Simulation summary

* amorphous InGaZnO4 (a-InGaZnO4), O atom (bonded to 3 Ga; 3.08 Å from the defect) at an O vacancy (charge +2; the missing O was bonded to 1 In, 1 Ga and 1 Zn; nearest metals In at 1.7 Å, Zn at 2.1 Å, Zn at 3.0 Å, Ga at 3.1 Å and Ga at 3.4 Å): DFT (r2SCAN) (remark: such values missed their lab check; a learned potential made the glass; includes a lasting rearrangement of the glass) C_Q (e²qQ/h) of ¹⁷O 5.62 MHz, quadrupolar asymmetry parameter ηQ 0.20